Simulation summary

O3-NaTiO2 (R-3m, #166), double counting: following, kelvin: 600 | PBEsol+DMFT at 600 K | magnetic-ion share of the DMFT DOS at the gap edge where that share is smaller (0 if gapless or if a wide band sets the gap) 0.0 %
CoTl8O (R-3m), double counting: fixed, kelvin: 600 | PBEsol+DMFT at 600 K with a fixed double counting | magnetic-ion share of the DMFT DOS at the gap edge where that share is smaller (0 if gapless or if a wide band sets the gap) 0.0 %
cubic CoNiAs (F-43m, #216), double counting: fixed, kelvin: 600 | PBEsol+DMFT at 600 K with a fixed double counting | magnetic-ion share of the DMFT DOS at the gap edge where that share is smaller (0 if gapless or if a wide band sets the gap) 0.0 %
delafossite AgNiO2 (R-3m, #166), double counting: fixed, kelvin: 600 | PBEsol+DMFT at 600 K with a fixed double counting | magnetic-ion share of the DMFT DOS at the gap edge where that share is smaller (0 if gapless or if a wide band sets the gap) 0.0 %